{"compound": "GaInZnO4", "space_group": "R3m", "system": "point defect Ir_In, ordered model, neutral", "method": "GGA-PBEsol", "radial distance R of the 6 nearest O atoms from Ir [Å]": 2.07, "Ir–O bond-stretching force constant (6 nearest O neighbours) [eV/Å²]": 8.0}